1. bare amorphous HfO2, bis(ethylbenzene)molybdenum adsorbed, 1.19 nm² cell: r2SCAN+rVV10 (remark: crowded by its periodic images; one patch of a glass that a learned potential made) dipole moment change per cell upon adsorption (positive end outward = positive) 0.72 e Å, ZPE correction to the adsorption energy 0.04 eV, harmonic ΔS of adsorption at 250 °C and 1 bar -209 J/(mol K)
2. amorphous SiO2 with 4.1 OH per nm², reaction O-[C10H23Si]* + Ru(EtCp)2 → O-Ru(EtCp)* + [C10H23Si]EtCp (Ru(EtCp)2 = bis(ethylcyclopentadienyl)ruthenium) at a full inhibitor layer of (dimethylamino)dimethyl(octyl)silane (bound by SiMe2(nOct)(NMe2) + H* → SiC10H23* + C2H7N; 2.8 per nm²), 1.45 nm² cell, gas at 10 Pa: transition-state theory on HSE06-D3(BJ)//r2SCAN+rVV10 (remark: not checked against measurements; a structure isn't fully relaxed; from a constrained structure, not a true saddle; one patch of a glass that a learned potential made; the final products' energy is unknown; the slab has a lower form; with estimated vibrations) log10(r_net / s⁻¹) per site at 150 °C, competing reactions neglected -61.7, log10(r_net / s⁻¹) per site at 250 °C, competing reactions neglected -50.6, log10(r_net / s⁻¹) per site at 350 °C, competing reactions neglected -43.0
3. clean (110) surface of tungsten, HfI4 adsorbed on a full inhibitor layer of butanethiol (bound by BuSH → C4H9S* + ½ H2; 6.1 per nm²), less one molecule per cell,, 1.48 nm² supercell: optB88-vdW//r2SCAN+rVV10 (remark: not checked against measurements; the reference layer relaxed to a lower form) molecular E_ads, negative for exothermic adsorption -0.73 eV
4. pristine (100) surface of TiN, reaction [C2H5S]* + Ru(tmm)(CO)3 → [C2H5S]Ru(tmm)(CO)2* + CO (Ru(tmm)(CO)3 = tricarbonyl(trimethylenemethane)ruthenium) at a full inhibitor layer of diethyl sulfide (bound by Et2S → C2H5S* + C2H5*; 2.2 per nm²), less one molecule per cell,, 1.78 nm² supercell: r2SCAN+rVV10 (remark: not checked against measurements; a spectator ligand has slipped on or left its metal; an unconfirmed saddle; the top may be a constrained point on the way into the layer) apparent activation energy relative to the separated reactants 0.47 eV, ETS − EIS, with the adsorbed state as initial state (IS) 1.60 eV